First-principles data

compound; space group; system; functional; remark; result; observed
magnesium nitride; C2/m, #12; -; r²SCAN; -; formation energy -0.8 eV per atom; Mg3N2 (cubic, Ia-3): formation enthalpy = -0.956 eV/atom
Sc4Hf11NbN16; P4/mmm; -; DFT-LDA; -; bulk modulus 289 GPa; -
C14 TmMg₂; -; -; r²SCAN; -; "density 4.80 g/cm³; states at Fermi level 0.81 per eV per atom"; -
Li₈SrPb₃Ge₄S₁₆; I-4m2, #119; -; HSE06 with spin-orbit coupling; -; calculated band gap 2.4 eV; -
Pb16PdZr15O48; R3; -; HSE; -; formation energy -2.4 eV per atom; -
silver antimonate; C2/m, #12; -; r²SCAN; -; formation energy -1.1 eV per atom; -
Pd₈InB; P-3m1, #164; -; GGA-PBEsol; -; "density 11.27 g/cm³; energy above competing phases 23 meV/atom; states at Fermi level 0.71 per eV per atom"; -
BaCaSc₂O₅; P4/mmm, #123; -; r2SCAN, harmonic; -; "lowest optical phonon at Γ (negative if imaginary) by r2SCAN 62 cm⁻¹; highest phonon at Γ without the LO shift by r2SCAN 697 cm⁻¹; lowest phonon among the waves that double the cell (negative if imaginary) by r2SCAN -72 cm⁻¹; most imaginary phonon (negative, or 0 if there is none) by r2SCAN -74 cm⁻¹; top of the phonon spectrum by r2SCAN 762 cm⁻¹"; -
Fe₄GaAl₆; I4mm, #107; -; r²SCAN; -; "density 5.06 g/cm³; energy above competing phases 99 meV/atom; cohesive energy 4.05 eV/atom; states at Fermi level 0.27 per eV per atom"; -
zinc oxide; F-43m, #216; (110) face, slab: large; the study of adsorption in HSE06 (starting from r2SCAN's structures); at this coverage; adsorption energy of H by HSE06 0.47 eV; -
Zr₃AlC₂ MAX phase; -; (0001) face; RPA, on RPBE's structures; -; adsorption energy of CO in the RPA -2.50 eV; -
IrPt₃Sn₄; P-3m1, #164; (10-10) face; r²SCAN; -; surface energy 1.1 J/m²; -